| crystal | space group | method | remark | result |
|---|---|---|---|---|
| ZrFe4Sb | #216 | DFT (r2SCAN) | - | magnitude of ms(Zr) with SOC 0.74 μ_B; magnitude of ms(Fe) with SOC 2.67 μ_B; net spin magnetic moment including spin–orbit interaction 9.04 μB per formula unit |
| Cu2AgAu | Cm | DFT (r2SCAN) | - | mean net atomic charge of Cu from Bader analysis 0.20 e; mean net atomic charge of Ag from Bader analysis 0.01 e; mean net atomic charge of Au from Bader analysis -0.40 e |
| LiCa2SiN3 | #14 | r2SCAN shifted to the HSE06 gap | - | absorption threshold for vertical transitions at α = 1 μm⁻¹ 4.09 eV; calculated absorption onset relative to the band gap 0.08 eV; absorption threshold for vertical transitions at α = 10 μm⁻¹ 4.50 eV; α_dir(589 nm) 0.00 per μm; ideal solar cell efficiency for a 0.5 μm thick absorber with direct absorption only 0.0 % |
| MgGa3Al2 | #65 | DFT (r2SCAN) | - | Ga 4s orbital occupancy per atom 1.3; normalized first moment of the occupied Ga 4s projected density of states about EF -5.77 eV; Ga 4p orbital occupancy per atom 2.2; normalized first moment of the occupied Ga 4p projected density of states about EF -4.01 eV; Al 3p orbital occupancy per atom 2.0; normalized first moment of the occupied Al 3p projected density of states about EF -4.60 eV |
| LaRhAuGa2 | P4/nmm | DFT (r2SCAN) | - | plasma energy ħω_p 4.27 eV; root mean square (RMS) electron velocity on the Fermi surface 4.25 ×10⁵ m/s; product of electrical resistivity ρ and carrier mean free path λ 12.3 ×10⁻¹⁶ Ω m²; min. plasma freq. 3.30 eV; ωp,max 4.68 eV; ρλ along the most favorable axis 10.1 ×10⁻¹⁶ Ω m² |
| MnPtCuZn | F-43m | DFT (r2SCAN) | - | absorptive part of the interband relative permittivity at 3 eV 13; absorptive part of the interband relative permittivity at 5 eV 7.8 |
| RbY2InSe4 | #187 | r2SCAN+rVV10 | - | Se 4p orbital occupancy per atom 4.8; selenium 4p band centre (filled states only, valence band top at zero) -2.44 eV |
| Sc3Zn2Al2 | #12 | DFT (r2SCAN) | - | resistivity × MFP, worst axis 31.1 ×10⁻¹⁶ Ω m² |
| Cu12Al3Ge | #123 | DFT (r2SCAN) | metallic, and in good metals electrons carry most of the heat | K/G 2.83; compressional wave velocity 5.31 km s⁻¹; transverse sound velocity 2.61 km s⁻¹; average sound speed v_avg 2.93 km s⁻¹; TD 379 K; minimum lattice contribution to the thermal conductivity 1.1 W/(m·K) |
| CaPdZnSi2 | #119 | DFT (r2SCAN) | - | electric field gradient (EFG) Vzz at silicon nuclei 0.23 ×10²¹ V/m²; ηQ(Si) 0.73 |
| Na2HfSe3 | #12 | DFT (r2SCAN) | - | electron effective mass mn* (density of states) 0.87 m_0; effective density of states in the conduction band at 300 K 2e+19 cm⁻³; gap to the next-higher conduction band 0.18 eV; hole effective mass 0.74 m_0; density of states effective mass of holes 1.1 m_0; valence-band effective DOS at 300 K 3e+19 cm⁻³ |
| SrGaBi | #62 | r2SCAN+rVV10 | - | normalized first moment of the occupied Bi 6p projected density of states about EF -2.04 eV |
| CaYAu2 | #123 | DFT (r2SCAN) | - | plasma energy ħω_p 6.05 eV; root mean square (RMS) electron velocity on the Fermi surface 7.17 ×10⁵ m/s; product of electrical resistivity ρ and carrier mean free path λ 10.3 ×10⁻¹⁶ Ω m²; min. plasma freq. 6.02 eV; ωp,max 6.11 eV; ρλ along the most favorable axis 10.1 ×10⁻¹⁶ Ω m² |
| Ba2Cr2Ti4O13 | #12 | r2SCAN+U | - | shear modulus 75.1 GPa; E 192 GPa; lateral contraction ratio ν 0.28; ρ_calc 4.89 g cm⁻³; incompressibility K 136 GPa; universal anisotropy index A^U 0.45 |
| Ni2Rh3Ir | #123 | DFT (r2SCAN) | - | resistivity × MFP, worst axis 14.5 ×10⁻¹⁶ Ω m² |
| Ba3Pt4In2 | C2/m | DFT (r2SCAN) | - | resistivity × MFP, worst axis 49.9 ×10⁻¹⁶ Ω m² |